{"formula": "Cu4K2Si3Te9", "sg": "#204", "xc": "hybrid DFT (HSE06)", "calculated energy band gap [eV]": 0.5}
{"formula": "Mg3BO3F3", "sg": "#176", "xc": "hybrid DFT (HSE06)", "calculated energy band gap [eV]": 7.7}
{"formula": "germanium diselenide", "sg": "#137", "xc": "HSEsol", "calculated energy band gap [eV]": 1.1, "experiment": "GeSe2 (amorphous): optical gap = 2.2 eV (optical absorption)"}
{"formula": "La8Ge10Si8O13", "sg": "#164", "xc": "hybrid DFT (HSE06)", "calculated energy band gap [eV]": 1.2}
{"formula": "Pb4SrSeS4", "sg": "#87", "xc": "G0W0 with spin-orbit coupling", "calculated energy band gap [eV]": 1.4}
{"formula": "AlGe8As", "sg": "#160", "xc": "hybrid DFT (HSE06)", "calculated energy band gap [eV]": 0.7}
{"formula": "titanyl nitrate", "sg": "#11", "xc": "r2SCAN+rVV10", "calculated energy band gap [eV]": 2.9}
{"formula": "rutile-type magnesium hydride", "xc": "DD-RSH-CAM", "calculated energy band gap [eV]": 6.1}
{"formula": "Zr3Nd2O9", "sg": "#2", "xc": "hybrid DFT (HSE06)", "remark": "4f levels left out", "calculated energy band gap [eV]": 5.2}
{"formula": "Hf2YKN4", "sg": "#166", "xc": "DFT (r2SCAN)", "calculated energy band gap [eV]": 1.8}
{"formula": "pre-perovskite PTO", "sg": "#87", "xc": "hybrid DFT (HSE06)", "calculated energy band gap [eV]": 3.6}
{"formula": "Fe3OF5", "sg": "#65", "xc": "r2SCAN+U", "calculated energy band gap [eV]": 1.2}
{"formula": "InSiSe3", "sg": "#12", "xc": "hybrid DFT (HSE06)", "calculated energy band gap [eV]": 1.8}
{"formula": "Cs2CdTe2", "sg": "Ibam", "xc": "hybrid DFT (HSE06)", "calculated energy band gap [eV]": 2.8}
{"formula": "LaBiAl2S6", "sg": "Pmn21", "xc": "DFT (r2SCAN)", "calculated energy band gap [eV]": 2.4}
{"formula": "ZnSiO3", "sg": "Pbca", "xc": "hybrid DFT (HSE06)", "calculated energy band gap [eV]": 5.5}
{"formula": "TiAlCsO4", "sg": "#33", "xc": "hybrid DFT (HSE06)", "calculated energy band gap [eV]": 6.4}
{"formula": "AlHg2RbTe4", "sg": "#152", "xc": "hybrid DFT (HSE06)", "calculated energy band gap [eV]": 1.8}
{"formula": "AlGaYN3", "sg": "#9", "xc": "DFT (r2SCAN)", "calculated energy band gap [eV]": 2.7}
{"formula": "TiAlBO5", "sg": "#58", "xc": "r2SCAN+U", "calculated energy band gap [eV]": 4.0}
{"formula": "AlGaCdSiAs4", "sg": "#17", "xc": "r2SCANh", "calculated energy band gap [eV]": 1.2}
{"formula": "zinc selenite", "sg": "#62", "xc": "hybrid DFT (HSE06)", "calculated energy band gap [eV]": 5.2}
{"formula": "SnTi2Mn3O12", "sg": "#35", "xc": "r2SCANh", "calculated energy band gap [eV]": 1.8}
{"formula": "SnIn3Pt2Pd2Ti4Li3", "sg": "#8", "case": "start: r²SCAN", "xc": "GW (G0W0 from r2SCAN)", "calculated energy band gap [eV]": 0.8}
{"formula": "Ni2CoHf2MgSb3", "sg": "#62", "xc": "DFT (r2SCAN)", "calculated energy band gap [eV]": 0.0}
{"formula": "GeOsS", "sg": "#31", "xc": "DD-RSH-CAM with spin-orbit coupling", "calculated energy band gap [eV]": 1.0}
{"formula": "FeSbO4", "sg": "I41md", "xc": "hybrid DFT (HSE06)", "calculated energy band gap [eV]": 2.9}
{"formula": "Be3SiAs2Te2", "sg": "#115", "xc": "hybrid DFT (HSE06)", "calculated energy band gap [eV]": 1.5}
{"formula": "SnBi2AgTlSe2S3", "sg": "#160", "xc": "r2SCAN+rVV10", "calculated energy band gap [eV]": 0.3}
{"formula": "scandium monoboride", "sg": "#63", "xc": "r2SCAN+rVV10", "calculated energy band gap [eV]": 0.0}
{"formula": "HgP2", "sg": "#194", "xc": "optB86b-vdW", "calculated energy band gap [eV]": 0.5}
{"formula": "ordered Ge0.125Si0.875O2", "sg": "#152", "xc": "hybrid DFT (HSE06)", "calculated energy band gap [eV]": 7.2}